gas-phase addition reaction of MoOF4 with CH3OH giving Mo(CH3O)(OH)F4 by transition-state theory with Eckart tunneling on CCSD(T)//ωB97X-D3(BJ) (ωB97X-V for some structures) (remark: not checked against measurements; may be far slower at low pressure; its basis overbinds saddles with such heavy atoms, so the barrier is probably too low) => common logarithm of the high-pressure limiting rate coefficient in cm³ molecule⁻¹ s⁻¹ at 100 °C -26.6, common logarithm of the high-pressure limiting rate coefficient in cm³ molecule⁻¹ s⁻¹ at 200 °C -24.1, common logarithm of the high-pressure limiting rate coefficient in cm³ molecule⁻¹ s⁻¹ at 300 °C -22.4, common logarithm of the high-pressure limiting rate coefficient in cm³ molecule⁻¹ s⁻¹ at 400 °C -21.2
gaseous TaCl4(O2CH) by PBE0-D3(BJ) => shortest Ta-Cl distance, centre to ligand 2.263 Å, maximum centre–ligand Ta–Cl bond distance 2.312 Å, Ta-O internuclear separation (center-ligand) 2.166 Å, q_IAO of the central Ta 1.45 e, Q_Bader of the central Ta 2.75 e
amorphous SiO2 with 4.1 OH per nm², band of the Si-O stretch of OH bonded to Si (mixed with the motion of the slab's own bonds; 3 modes per cell) at the reacting site before the step O-H* + Si(nPr)(OMe)3 → O-Si(nPr)(OMe)2* + MeOH, 1.5 nm² cell by r²SCAN+rVV10 (remark: not checked against measurements; one small patch, and a learned potential made the glass; less sure, as it couples to atoms that were held) => IIR per cell (E ⊥ surface) 110 km/mol
tetragonal (P42/nmc) HfO2 with La on 12.5% of the cation sites and compensating vacancies on 3.12% of the O sites, clamped to the polar phase's (001) plane at -2% biaxial strain, in its own lowest orientation, one quasi-random Hf28La4O62 cell by LDA (remark: not checked against measurements; the tetragonal cell is distorted, and is tetragonal only on average) => average ion-clamped dielectric constant ε∞ 5.13
gaseous As(NMe2)3, name: tris(dimethylamino)arsine by ωB97X-D3(BJ) => zero-point vibrational energy 6.778 eV
polar orthorhombic (Pca21) HfO2 with Zr on 25% of the cation sites, with the dopants filling adjacent cation planes in turn, normal to the polar phase's a axis, stress-free, Hf24Zr8O64 cell, uniform polarization reversal through the tetragonal structure by LDA (remark: not checked against measurements) => activation barrier for ferroelectric switching 67.3 meV per formula unit, relative energy of the reversed state (initial state = 0, dopants not redistributed) 0.0 meV per formula unit, Psp (half the switching charge along c) 56.8 μC/cm²
Pt2Ca (space group P6_3/mmc), r2SCAN-relaxed structure by HSE06 => mean Fermi velocity vF 5.19 ×10⁵ m/s
Sr-substituted m-phase HfO2 (P21/c) with a Sr cation fraction of 3.12% and a compensating O-vacancy fraction of 1.56%, in-plane cell vectors of the polar phase's (001) plane scaled by -2% biaxial strain, own orientation of lowest energy, one special quasi-random Hf31SrO63 cell by r²SCAN+rVV10 => beta angle of the monoclinic unit cell 97.9 deg, V/N_cation 33.46 Å^3, in-plane film stress, averaged over the two in-plane directions (tensile > 0) -9.7 GPa
a-InGaZnO (In:Ga:Zn = 2:3:1), Ga atom (with a share of the trapped electrons; neighbours O at 1.95, 1.98 and 2.02 Å; nearest metal In at 2.84 Å; 4.28 Å from the defect) at an O vacancy holding one H (charge -1; as H on metal; the missing O was bonded to 1 In and 2 Ga; nearest metals Ga at 1.6 Å, Ga at 2.2 Å, In at 2.5 Å, Ga at 2.7 Å and Ga at 3.5 Å) by r²SCAN ΔSCF (remark: not checked against measurements; a learned potential made the glass; it may ionize in a larger cell; metals trap two of the electrons, and in HSE06 such forms are almost never as stable as charge +1; without the cell's charged background, about 0.2 eV higher per unit of positive charge) => Ga 2p core-level binding energy shift relative to the Ga average in the defect-free film -0.63 eV
4H-silicon carbide, Cr_Si, 4H polytype, charge -1, spin 3/2, on the quasi-cubic site of Si, about Cs symmetry, nucleus: C with 3 Si at 1.82 to 1.85 Å and 1 Cr at 2.03 Å, 2.03 Å from the atom with the most spin by r²SCAN on HSE06 geometries => spin density integrated over the atom's Voronoi cell 0.018 electrons
gaseous AlHI2, name: hydridodiiodoaluminium by ωB97X-D3(BJ) => Al–H interatomic distance 1.564 Å, Al–I interatomic distance (central atom to ligand) 2.436 Å, θ_H-Al-I 121 deg, angle between two Al–I bonds 118 deg
tungsten (W) (space group Im-3m), uniaxial strain εzz, z ⊥ (111), εxx = εyy = εxy = 0 by r2SCAN => in-plane normal stress in the [1-10] direction at the highest stress (tensile positive, compressive negative) 33.8 GPa, in-plane normal stress perpendicular to [1-10] at maximum stress (tension positive) 33.8 GPa, d_min(W–W) at peak stress (neighbor pairs of the unstrained lattice) 2.86 Å, longest W–W bond length at peak stress (bonds as defined in the unstrained crystal) 3.65 Å
a Ge vacancy near the interface of SiO2 on relaxed Si0.75Ge0.25(001), 7.9 Å into the Si0.75Ge0.25 from interface 1, at a site bonded to 1 Ge + 3 Si by HISS (remark: one site in one model; the same calculation in HSE06 missed its lab check) => effective electron correlation energy, U_eff, of the defect in charge state +1 0.58 eV, effective electron correlation energy, U_eff, of the defect in charge state 0 0.17 eV
gas-phase TiF4⁺ production via e⁻ + TiF4(OH2) → TiF4⁺ + H2O + 2e⁻ by PBE0-D3(BJ)//ωB97X-D3(BJ) (remark: not checked against measurements) => thermodynamic threshold (T = 0 K) 14.74 eV
amorphous ZrO2 on amorphous Al2O3, Zr atom (bonded to 7 O at 2.08 to 2.40 Å; 6.0 Å into the amorphous ZrO2 from the interface) in a stack by HSE06 (remark: one small model of the interface) => q_Zr (IAO, ground state) 1.59 e
Al7ScN8 (space group Cm), B_N, ordered compound, not a random alloy, Wyckoff site 2a, 4 × Al at d_avg = 1.94 Å, Δμi = 0 for every element i (relative to the pure element) by r²SCAN with HSE06 band edges (remark: not checked against measurements) => midgap formation energy 6.59 eV, ground-state defect charge for EF − EV = Eg/2 0.00 e